{"formula": "Fm-3m NaBr(100) on Fdd2 Ba3P4(010), fit 3", "xc": "r2SCAN+rVV10", "interface separation energy [J/m²]": 0.311, "shortest nearest-neighbor distance across the interface [Å]": 2.85, "interface dipole (ID) [eV]": 0.318}
{"formula": "VTc(100)/SnO2(110)", "xc": "r2SCAN+rVV10", "remark": "this method failed a lab check: work of separation", "interface separation energy [J/m²]": 3.60}